Crystal	Case	Method	Remark	Result
non-crystalline HfO2 carrying 6.7 fluorine atoms per nm² of surface	surface Hf atom (bonded to 3 O and 3 F, and to O of the adsorbate; 2.7 Å below the adsorbate-free surface's top heavy atom) beside intact adsorbed acetic acid, areal coverage of 0.84 per square nanometer	r2SCAN+rVV10	one small patch, and a learned potential made the glass; the surface is metastable, as it has a lower form; at best metastable, as a reacted form is lower; a bond of the surface opens	shortest bond length Hf-O 1.98 Å; longest bond length Hf-O 2.04 Å; shortest bond length Hf-F 2.21 Å; longest bond length Hf-F 2.24 Å; bond length Hf-O (to the adsorbate) 2.13 Å
polar orthorhombic (Pca21) HfO2 with Lu on 6.25% of the cation sites and compensating vacancies on 1.56% of the O sites	(111) film at -2% biaxial strain, one quasi-random Hf30Lu2O63 cell, uniform polarization reversal through the tetragonal structure	HSE06 on r2SCAN+rVV10 geometries	-	theoretical band gap (at the transition state) 5.52 eV
amorphous oxide with a metal composition of In:Ga:Zn = 1:3:6	Ga atom (bonded to 5 O; 3.46 Å from the defect) at an O vacancy holding one H (charge +1; as H on metal; the missing O was bonded to 4 Zn; nearest metals Zn at 1.8 Å, Zn at 2.1 Å, Zn at 2.7 Å, Zn at 2.8 Å and Ga at 3.5 Å)	r²SCAN	not checked against measurements; a learned potential made the glass; without the cell's charged background, about 0.2 eV higher per unit of positive charge; with the core hole its sign may differ	initial-state Ga 1s binding-energy shift (relative to its element's mean in the defect-free film) -0.07 eV; initial-state Ga 1s binding-energy shift (relative to the same atom without the defect) 0.13 eV
c-BP	Sc substitutional on B (Sc_B)	DD-RSH-CAM	a charge may not be stable	highest stable charge 2 e